{"compound": "gas-phase ion-pair formation e⁻ + MoCl2(NMe2) → MoCl2⁻ + NMe2⁺ (rearranged) + e⁻", "method": "r²SCAN-D4//ωB97X-D3(BJ)", "remark": "not checked against measurements", "thermochemical threshold at 0 K [eV]": 6.94}
{"compound": "hydroxylated monoclinic HfO2(-111), with 2.3 terminal OH, 2.3 bridging OH and 2.3 H2O per nm²", "system": "reaction O-H* + GaMe3 → O-GaMe2* + CH4 (first ligand exchange), 1.31 nm² cell", "method": "r²SCAN+rVV10", "remark": "not checked against measurements", "reaction energy from separated reactants to separated products [eV]": -2.06, "reaction energy at the most stable site found, from separated reactants to separated products [eV]": -2.24, "product-complex energy relative to the separated reactants (products adsorbed, not yet desorbed) [eV]": -2.35, "energy needed to release the adsorbed product into the gas phase [eV]": 0.29}
{"compound": "dimer-reconstructed Si0.5Ge0.5(100) bearing OH on Si and H on Ge in all dimers, in an alternating left-right pattern along the row", "system": "F atom (bonded to B; one of 3 alike) of intact adsorbed BF3, at a coverage of 0.82/nm²", "method": "r²SCAN on r²SCAN+rVV10 geometries", "remark": "one random arrangement of the alloy", "ground-state q_Bader(F) [e]": -0.86, "q_Bader(F) with the core hole (hole charge included) [e]": -0.03, "core-hole-induced increase in the adsorbate's Bader electron count (overestimates CT)": 0.11, "initial-state ΔBE(F 1s) range across like atoms (max − min) [eV]": 0.20}
{"compound": "bare (100)-oriented germanium surface with asymmetric dimers in a primitive (2×2) pattern", "system": "surface Ge atom (bonded to 3 Ge, and to Cl of the adsorbate; 0.6 Å below the adsorbate-free surface's top heavy atom) beside intact adsorbed BCl3, at a coverage of 0.78/nm²", "method": "r²SCAN ΔSCF on r²SCAN+rVV10 geometries", "remark": "its lab check passed, but had no case like this; partly dissociated, with a bond stretched by over 18%; a 3p hole stands in for the 3d one; at best metastable, as a reacted form is lower", "binding energy Eb of the germanium 3d5/2 level with respect to the vacuum level of the surface without adsorbates (calibrated to one measured line) [eV]": 34.13, "XPS chemical shift of Ge 3d5/2 from the substrate component [eV]": 0.33, "initial-state contribution to the substrate-referenced germanium 3d5/2 binding-energy shift [eV]": 0.25, "final-state contribution to the Ge 3d5/2 core-level shift relative to the substrate peak [eV]": 0.08}
{"compound": "La2O3 (0001) (hexagonal, hydroxylated, 10.0 OH/nm²)", "system": "reaction O-H* + Ti(NMe2)4 → O-Ti(NMe2)3* + HNMe2 (first ligand exchange), 1.20 nm² supercell", "method": "r²SCAN+rVV10", "r(Ti-O), bond formed, in the product geometry [Å]": 1.75}
{"compound": "a Ga vacancy near the interface of pseudomorphic Al0.5Ga0.5N on GaN(0001)", "system": "1.6 Å into the GaN from interface 2, the N face, (000-1), of GaN against Al0.5Ga0.5N, at a site bonded to 4 N, Fermi level at the VBM of GaN, against α-Ga", "method": "HSE", "remark": "one site in one model; a hybrid's energy for a metal is a doubtful reference; not checked against measurements", "formation energy, charge state 0 [eV]": 7.90, "formation energy, charge state -1 [eV]": 9.24, "formation energy, charge state -2 [eV]": 11.01, "formation energy, charge state -3 [eV]": 13.24}
{"compound": "Al(CH3)2Cl_ad on the Al3Sc(111) facet terminated by both Al and Sc and already bearing Cl adatoms at an areal density of 8.6 nm⁻²", "system": "supercell area of 1.16 nm²", "method": "rev-vdW-DF2", "remark": "this method missed its lab check on clean surfaces; an adsorbed state may be short-lived; it binds differently on the clean surface", "change in adsorption energy relative to the clean surface (positive = weaker binding) [eV]": 1.05}
{"compound": "formation of TaF4 and GeH3F from TaF5 and GeH3 via gas-phase abstraction", "method": "ωB97X-D3(BJ)", "doublet TS entropy relative to isolated reactants (T = 298 K, p = 1 bar) [J/(mol K)]": -144.3, "ZPE correction to the doublet barrier height measured from the isolated reactants [kJ/mol]": 7.1}
{"compound": "W2C", "space_group": "P-31m", "system": "V migration by the vacancy mechanism, on W's site, paired with a vacancy of W", "method": "RPBE on r²SCAN geometries", "remark": "not checked against measurements; activation energies built on it missed their lab check", "Em along [001] [eV]": 2.55, "upper bound on the 3D migration barrier [eV]": 2.72, "highest transition-state energy among the impurity hops, referenced to the ground-state impurity–vacancy complex [eV]": 2.21}
{"compound": "tetragonal (P42/nmc) Hf0.5Zr0.5O2 with Ba on 3.12% of the cation sites and Ta on 6.25% of the cation sites", "system": "stress-free, one quasi-random Zr15Hf14Ta2BaO64 cell", "method": "r²SCAN+rVV10", "remark": "the tetragonal cell is distorted, and is tetragonal only on average", "effective CN of Ta": 5.3, "average length of bonds to Ta [Å]": 1.961, "effective CN of Hf": 6.4, "average length of bonds to Hf [Å]": 2.127, "effective CN of Zr": 6.4, "average length of bonds to Zr [Å]": 2.144}
{"compound": "product complex of the gas-phase ligand exchange Hf(N(CH3)2)4 + Al(CH3)3 → Hf(N(CH3)2)3(CH3) + Al(N(CH3)2)(CH3)2", "system": "multiplicity = 1", "method": "ωB97X-D3(BJ)", "r(Al–N) for the bond made in the reaction [Å]": 1.93, "Mayer bond order for the aluminum–nitrogen bond established in the course of the reaction": 0.62}
{"compound": "Cu(P(CH3)3)Cp adsorbed on Al/Cu-terminated η2-CuAl(001) (axes b < c < a)", "method": "detailed balance with unit sticking on optB88-vdW//rev-vdW-DF2", "remark": "the same calculation in rev-vdW-DF2 missed its lab check on binding energies", "desorption rate constant at 200 °C, log10(k/s⁻¹)": -3.1, "desorption rate constant at 300 °C, log10(k/s⁻¹)": 0.6, "desorption rate constant at 400 °C, log10(k/s⁻¹)": 3.1}
{"compound": "clean Mo(110) surface", "system": "band of the bend of CH bonded to two C and Mo (mixed with the C-C stretch of CH bonded to two C and Mo; bend of CH bonded to two C and two Mo; the highest in wavenumber of 3 such; one mode per cell) at the reacting site after the step C5H5* → C5H4* + H* (earlier: Cp is adsorbed alone), 1.1 nm² surface cell", "method": "rev-vdW-DF2", "remark": "not checked against measurements; the product may have lower forms", "per-cell infrared absorption intensity for light polarized normal to the surface [km/mol]": 0.6}
{"compound": "Si2CN4 (silicon carbodiimide nitride)", "space_group": "Aea2, orthorhombic", "system": "vanadium at the C position", "method": "r²SCAN", "remark": "this charge state isn't settled", "net atomic charge of V from Bader analysis, defect charge state -1 [e]": 1.80}
{"compound": "AlN(10-10) with NH2 and H coadsorbed one per site on all first-layer Al and N atoms respectively", "system": "band of the bend of NH bonded to Al and Hf (mixed with the Hf-N stretch of NH bonded to Al and Hf; the higher in wavenumber of 2 such; one mode per cell) at the reacting site after the step N-H* + HfCl4 → N-HfCl3* + HCl, 0.9 nm² surface cell", "method": "r²SCAN+rVV10", "remark": "not checked against measurements; noisy force constants; the product may have lower forms", "per-cell infrared absorption intensity for light polarized normal to the surface [km/mol]": 89}
{"compound": "α-cristobalite SiO2(101) slab bearing 4.9 single silanols (≡Si-OH) per square nanometer of surface", "system": "band of the O-H stretch of weakly hydrogen-bonded OH bonded to Si (the higher in wavenumber of 2 such; 2 modes per cell) at the reacting site before the step O-H* + Ir(EtCp)(cod) → O-Ir(cod)* + EtCpH (cod = 1,5-cyclooctadiene), 1.6 nm² surface cell", "method": "r²SCAN+rVV10", "remark": "such values missed their lab check in r2SCAN+rVV10; rough for a hydrogen-bonded group", "0→1 transition wavenumber (Morse oscillator estimate) [cm^-1]": 3582}